[r²SCAN] FeIrPt6 (space group I4/mmm): lattice constant a = 3.884 Å, lattice constant c = 15.78 Å, density = 19.79 g/cm³, mean distance to the nearest neighbour = 2.712 Å
[SevenNet-0 (machine-learned potential)] Cu7W6 (space group R-3m, #166), uniaxially strained by +2% along [1-100]: energy relative to the unstrained cell = 1.648 meV/atom, uniaxial stress, positive in tension = 2.906 GPa
[PBEsol] NiPdScCd (space group P4_2/mmc, #131): density of states within about 0.4 eV of the Fermi level = 0.614 states/eV per atom, energy relative to the F-43m order = 59.66 meV/atom
[PBEsol] EuZnSbF (space group P4/nmm): formation energy = -1.7 eV/atom
[PBEsol] CrGa2TeO8 (space group Cmmm, #65): density of states within about 0.4 eV of the Fermi level = 0.184 states/eV per atom, spin polarisation near the Fermi level = 88.97 %, largest spin moment on one atom = 1.957 μB
[vdW-DF2] lead tungsten oxide (space group I4_1/amd, #141): elastic Debye temperature = 190.0 K
[MACE-MPA-0 (machine-learned potential)] Ni5Co2Fe2 (space group C2/m, #12): shear modulus (Hill average) = 90.55 GPa, Young's modulus (Hill average) = 234.5 GPa, Poisson's ratio (Hill average) = 0.295, longitudinal speed of sound in a polycrystal = 6.000 km/s, transverse speed of sound in a polycrystal = 3.235 km/s, elastic Debye temperature = 481.2 K
[SevenNet-0 (machine-learned potential)] Co7RuTa4 (space group P2/m, #10), under biaxial strain of +1.2% in the (001) plane: volume = 13 Å³/atom
[PBEsol] Ga2Hg3O6 (space group R-3c, #167): volume = 17 Å³/atom
[evGW0@r2SCAN] Ga7InTe3Se5 (space group P3m1, #156), under biaxial strain of +3% in the (0001) plane: calculated smallest direct gap = 0.787 eV
[HSE06] orthorhombic ZnSiN2 (space group Pna21): formation energy = -0.9 eV/atom
[r2SCANh] Ca2CdPBi (space group Cmc2_1, #36), uniaxially strained by -1.5% along [100]: calculated smallest direct gap = 0.916 eV